Calculated properties

formula & space group & theory & result \\
\hline
orthorhombic CoFe & Imma & r2SCAN meta-GGA & interband ε$_{2}$ at 0.5 eV 20; interband ε$_{2}$ at 0.75 eV 16; interband ε$_{2}$ at 1 eV 16; interband ε$_{2}$ at 1.25 eV 13; interband ε$_{2}$ at 1.5 eV 13; interband ε$_{2}$ at 2 eV 15 \\
Ni6Zn5Ga & P2/m & r2SCAN meta-GGA & modulus of elasticity in shear 72.8 GPa; E 191 GPa; ν 0.31; ρ$_{calc}$ 8.92 g/cc; incompressibility K 172 GPa; elastic anisotropy index Aᵁ 1.9 \\
monoclinic CrSrN$_{2}$ & P2$_{1}$/c & r2SCAN meta-GGA & m*$_{DOS}$ (electrons) 5.1 m0; N$_{c}$ at 300 K 2.9e+20 per cm³; ΔE to next CB (same spin) 0.00 eV; hole eff. mass 2.1 m0; m$_{dh}$* 5.4 m0; effective density of states in the valence band at 300 K 3.2e+20 per cm³ \\
tetragonal VSrP & P4/nmm & r2SCAN+rVV10 & compression modulus 40 GPa \\
Mg2PdAgAu4 & P4/mmm & r2SCAN meta-GGA & principal EFG component V$_{zz}$ at the Pd site -6.24 ×10²¹ V/m²; (V$_{xx}$ − V$_{yy}$)/V$_{zz}$ at the Pd site 0.00; Pd quadrupolar coupling magnitude 99.6 MHz; maximum palladium nuclear quadrupole resonance (NQR) frequency 29.9 MHz; principal EFG component V$_{zz}$ at the Ag site -5.62 ×10²¹ V/m²; (V$_{xx}$ − V$_{yy}$)/V$_{zz}$ at the Ag site 0.00 \\
Cs2SiSeS2 & C2/m & r2SCAN+rVV10 & hole effective mass along b 1.9 m0; hole effective mass at 14° from the c axis 4.1 m0; hole effective mass at 14 degrees from the direction perpendicular to the bc plane 8.2 m0 \\
monoclinic C$_{9}$H$_{16}$O$_{5}$S & P2$_{1}$ & r2SCAN+rVV10 & CB effective mass m$_{e}$* at 5° from the a* direction 1.5 m0; effective electron mass in the b direction 1.6 m0; electron effective mass along a direction 5° from [001] 3.8 m0 \\
C16H14CoN4O2S2 & P-1 & r2SCAN+rVV10 & C$_{45}$ 0.1 GPa; C$_{46}$ -3.9 GPa; C$_{56}$ 0.3 GPa \\
Sc5Ni4Rh & P4/mmm & r2SCAN meta-GGA & modulus of elasticity in shear 52.3 GPa; E 137 GPa; ν 0.31; ρ$_{calc}$ 5.92 g/cc; incompressibility K 123 GPa; elastic anisotropy index Aᵁ 0.00 \\
monoclinic TlGeF$_{5}$ & C2/c & r2SCAN meta-GGA & m*$_{DOS}$ (electrons) 1.0 m0; N$_{c}$ at 300 K 2.5e+19 per cm³; energy offset of the second conduction band from the first 0.80 eV; hole eff. mass 4.0 m0; m$_{dh}$* 8.7 m0; effective density of states in the valence band at 300 K 6.4e+20 per cm³ \\
C8H6F8N4O8 & P21/c & r2SCAN+rVV10 & E$_{form}$ -0.84 eV per atom \\
orthorhombic IrCo$_{5}$Zr$_{6}$ & Cmmm & r2SCAN meta-GGA & electronic density of states N(E$_{F}$) with SO coupling 0.54 per eV per atom; spin-orbit-corrected cohesive energy E$_{coh}$ 5.69 eV per atom \\
orthorhombic NpNiBa$_{2}$S$_{5}$ & Cmc2$_{1}$ & r2SCAN+rVV10 & Ni–S nearest-neighbor distance 2.24 Å; Np–S nearest-neighbor distance 2.61 Å; Ba–S nearest-neighbor distance 3.07 Å \\
ScZr2Cu3 & P4/mmm & r2SCAN meta-GGA & d ln M/d ln V 0.21; incompressibility K 113 GPa \\
rhombohedral PaCsN$_{2}$ & R$\bar{3}$m & r2SCAN meta-GGA & E$_{form}$ -1.32 eV per atom \\
monoclinic As$_{2}$P & C2/m & r2SCAN+rVV10 shifted to the HSE06 gap & n (λ = 589 nm, E at 14° to c) 3.59; n$_{b}$(589 nm) 3.81; n(589 nm) at 42° from the a axis 4.15 \\